DFT results

Sn3PS4F3 [R3] by DD-PBE0 => computed largest E_g near the Fermi energy 3.036 eV, computed E_gap (HOMO-LUMO) 3.036 eV
ordered AlP₀.₅As₀.₅ [P3m1, #156] by HISS => computed largest E_g near the Fermi energy 2.639 eV, computed E_gap (HOMO-LUMO) 2.639 eV
MnS₂, substitutional iron impurity at the manganese site (FeMn) in a sheet, x_Fe = 8.33% by HSEsol (remark: doubtful: the k-mesh, or the interpolation on it, may be too coarse) => computed largest E_g near the Fermi energy 0.623 eV, computed E_gap (HOMO-LUMO) 0.327 eV, total spin moment per cell 33 μB
Al6C3N2 [R-3m], Pb substituting for Al (next to 3 C), 1 in 18 by DFT-PBEsol (remark: doubtful: the moment doesn't fit the electron count, so bands are partly filled on this k-mesh) => computed largest E_g near the Fermi energy 0.271 eV, computed E_gap (HOMO-LUMO) 0.000 eV
In₇GaTe₄Se₄ [Pm, #6] by HSE06+D3(BJ) => computed largest E_g near the Fermi energy 0.791 eV, computed E_gap (HOMO-LUMO) 0.791 eV
ScAg₂GaS₄ [I4̄, #82], substitutional zinc impurity at the gallium site (ZnGa), 1 out of 5 by DFT-HSE06 => computed largest E_g near the Fermi energy 2.961 eV, computed E_gap (HOMO-LUMO) 0.000 eV
double perovskite Ba2YSbO6 [Fm-3m], Bi substituting for Sb, 1 in 4 by HSE12 => computed largest E_g near the Fermi energy 4.381 eV, computed E_gap (HOMO-LUMO) 4.381 eV
LiLa₂FeO₆ [R3̄, #148] by SCAN+rVV10 (remark: not the ground state) => computed largest E_g near the Fermi energy 1.051 eV, computed E_gap (HOMO-LUMO) 1.051 eV